{"compound": "V3Rh2Ir", "space_group": "#46", "method": "DFT-r2SCAN", "ρ × λ (worst axis) [×10⁻¹⁶ Ω m²]": 30.4, "degree of transport spin polarisation [%]": -3}
{"compound": "Bi(SeO3)Cl", "space_group": "#62", "method": "DFT-r2SCAN", "Bi 6s electron count per atom (filled states)": 1.9, "mean energy of the filled bismuth 6s states measured from the valence band edge [eV]": -8.03, "Bi 6p electron count per atom (filled states)": 1.3, "mean energy of the filled bismuth 6p states measured from the valence band edge [eV]": -3.55, "Se 4p electron count per atom (filled states)": 2.1, "mean energy of the filled selenium 4p states measured from the valence band edge [eV]": -4.65}
{"compound": "VMnP2", "space_group": "#26", "method": "DFT-r2SCAN", "formation energy [eV atom⁻¹]": -0.72}
{"compound": "YFe6Zn6", "space_group": "#71", "method": "DFT-r2SCAN", "Fermi-level density of states [per eV per atom]": 0.63}
{"compound": "SrLa2Ge6", "space_group": "P6/mmm", "method": "DFT-r2SCAN", "formation energy [eV atom⁻¹]": -0.63}
{"compound": "BaCaNiF6", "space_group": "#163", "method": "r²SCAN+U", "formation energy [eV atom⁻¹]": -3.53}
{"compound": "Sr2Mg3InSn4", "space_group": "#115", "method": "DFT-r2SCAN", "In 5s electron count per atom (filled states)": 1.2, "centroid of the occupied In 5s PDOS (EF = 0) [eV]": -6.22, "In 5p electron count per atom (filled states)": 2.2, "centroid of the occupied In 5p PDOS (EF = 0) [eV]": -3.86, "Sn 5s electron count per atom (filled states)": 1.6, "centroid of the occupied Sn 5s PDOS (EF = 0) [eV]": -7.51}
{"compound": "C6H12O2N2", "space_group": "#2", "method": "r²SCAN+rVV10", "effective mass of holes at an angle of 15° to [101] [m_e]": 3.2, "effective mass of holes at an angle of 7° to [10−1] [m_e]": 5.9, "hole effective mass mh* at 6° from the b* axis [m_e]": 12}